AlGa2As2Sb [P3m1, no. 156] was studied in PBEsol0, where its theoretical bandgap equals 1.0 eV.

Within DFT (PBEsol), PNO [P32, no. 145] is found to have a lowest q = 0 optical phonon frequency ν_opt (minus sign if imaginary) of 155.3 cm-1, a mean phonon thermal conductivity κ_ph at a temperature of 300 K of 12.99 W m⁻¹ K⁻¹, a κ_lat ⊥ c at 300 K of 9.609 W m⁻¹ K⁻¹, a phonon thermal conductivity along the c-axis at 300 K of 19.76 W m⁻¹ K⁻¹ and a κ_l,avg (300 K, no isotope scattering) of 13.00 W m⁻¹ K⁻¹.

Ba2LaZrO6 [C2/m, no. 12] was studied in hybrid DFT (HSE06), where its V/N equals 17 A^3/atom.

CdHg4Se3Te2 [Imm2] (+0.8% biaxial strain in the (001) plane) was studied in DFT (r2SCAN), where its lowest q = 0 optical phonon frequency ν_opt (minus sign if imaginary) equals 14.16 cm-1.

LaYAl2 [Amm2, no. 38] was studied in DFT (PBEsol), where its isotropic Poisson ratio (VRH) equals 0.307, its longitudinal sound speed in the polycrystalline material equals 4.364 km s⁻¹, its S-wave velocity of the polycrystalline material equals 2.302 km s⁻¹ and its elastic Debye temperature θ_D equals 256.5 K.

Within rVV10, In2Ga2Se3Te [Cm, no. 8] is found to have a lowest q = 0 optical phonon frequency ν_opt (minus sign if imaginary) of 40.73 cm-1.

Ag2In2SeSTe2 [C2] was studied in AM05 (remark: doubtful: it includes the strain energy of another functional's geometry), where its ΔE_f equals -0.3 eV atom⁻¹.

SnS [P3m1, no. 156] (biaxially strained by +0.75% in the (0001) plane) was studied in DFT-LDA (remark: doubtful: it relaxed to a cell whose proportions differ from the given one's by over 8%), where its strain energy per atom equals 0.651 meV/atom and its average in-plane stress (tensile positive) equals 0.548 GPa.

Zn2PbO4 [Fd-3m] was studied in AM05, where its theoretical bandgap equals 0.0 eV.

Within MACE-MPA-0+D3(BJ) (machine-learned potential), Cs4Sr4AsPBi2 [I4mm, no. 107] is found to have a ΔE_f of -0.7 eV atom⁻¹.

Sr2MgSb2 [Cmc21, no. 36] ([001] axis strained by -2.4%, remaining dimensions unchanged) was studied in hybrid DFT (HSE06), where its average nearest-neighbor distance equals 3.038 angstrom, its shortest center-to-vertex distance in the Sb coordination polyhedron equals 2.831 angstrom and its d_max from Sb to its first coordination shell equals 3.446 angstrom.

Within DFT (PBEsol), ScTiIr [P-62m, no. 189] is found to have a lowest q = 0 optical phonon frequency ν_opt (minus sign if imaginary) of 68.97 cm-1.

Within hybrid DFT (HSE06), Pt2IrZn [Cmmm, no. 65] (with the lattice vectors of Pt2NiZn) is found to have a theoretical bandgap of 0.0 eV.

Within DFT (r2SCAN), CdHg5S2Se4 [P1, no. 1] (biaxially strained by -0.5% in the (001) plane) is found to have a strain energy per atom of 0.320 meV/atom and an average in-plane stress (tensile positive) of -0.367 GPa.

Experiment gives CuAlTe2 (I-42d) a band gap of 2.06 eV (approximate). Within TASK, CuAlTe2 [I-42d] is found to have a theoretical E_g (direct) of 2.376 eV.

ZrNbCN [P4/mmm, no. 123] was studied in LAK, where its V/N equals 12 A^3/atom.